DFT results

Nb5AsTe2 (Cm, No. 8), two dopants in close proximity
functional: PET-MAD-S 1.6 (machine-learned potential)
pair interaction energy (negative = attractive): -0.146 eV